DFT results

Compound  Symmetry  Functional  Pugh ratio (K/G)  Longitudinal speed of sound [km s⁻¹]  Transverse sound velocity [km s⁻¹]  Mean sound speed [km s⁻¹]  Characteristic Debye temperature Θ [K]  κph,min [W/m-K]
Ge3Te2Se  P3m1  r2SCAN+rVV10  1.44  3.57  2.15  2.37  240  0.50